Computed values

monoclinic LiV3O6 (No. 14) was studied in r2SCAN meta-GGA, where its cell volume per atom equals 9.3 Å3/atom.
tetragonal RbSiF5 (No. 82) was studied in HSE06 hybrid DFT, where its cell volume per atom equals 17.6 Å3/atom.
tetragonal BaFe2Ge2 (No. 139) was studied in r2SCAN meta-GGA, where its cell volume per atom equals 21.7 Å3/atom.
Within r²SCAN+U, tetragonal MnFeAsO6 (No. 113) is found to have a cell volume per atom of 9.6 Å3/atom.